Q: What does r2SCAN give for a 2D sheet of AsSbSeTe2?
A: The valence band maximum below the vacuum level is 4.91 eV.

Q: What does MS2 give for a 2D sheet of GST124 (biaxial strain ε_∥ = +0.75%) (remark: doubtful)?
A: The valence band maximum below the vacuum level is 5.18 eV.

Task: estimate the LDA result for a 2D sheet of GeSb2SeTe3 (biaxial strain ε_∥ = -1.5%) (remark: doubtful).
Answer: valence band maximum below the vacuum level 5.07 eV

Q: What does TPSS give for a sheet of BiSbS3?
A: The valence band maximum below the vacuum level is 5.96 eV.

Task: estimate the PBEsol result for a 2D sheet of Mg2GeBr6 (lattice fixed to that of Mg2SnBr6).
Answer: valence band maximum below the vacuum level 6.56 eV

Task: estimate the PBEsol result for a 2D sheet of In2SbBr (lattice fixed to that of In2SbCl) (remark: doubtful).
Answer: valence band maximum below the vacuum level 4.55 eV

Q: What does HSE06 give for a 2D sheet of tungsten sulfoselenide (remark: doubtful)?
A: The valence band maximum below the vacuum level is 5.63 eV.

Task: estimate the r2SCAN result for a 2D sheet of WMoTe4 (biaxial strain ε_∥ = +1.6%) (remark: doubtful: the k-points may have missed a band edge, or a crossing of bands).
Answer: valence band maximum below the vacuum level 5.04 eV